tetragonal KMn<sub>2</sub>AsSe [I4mm, no. 107] was studied in r2SCAN, where its V/N equals 24 A^3/atom. Within r2SCAN+rVV10, rhombohedral CaLa<sub>2</sub>GeCl<sub>4</sub> [R-3m, no. 166] is found to have a V/N of 29 A^3/atom. AlCl3F6 [R-3] was studied in vdW-DF3-opt2, where its V/N equals 17 A^3/atom. hexagonal KBaHg<sub>2</sub>Pb<sub>2</sub> [P-6m2, no. 187] was studied in PBE, where its V/N equals 34 A^3/atom.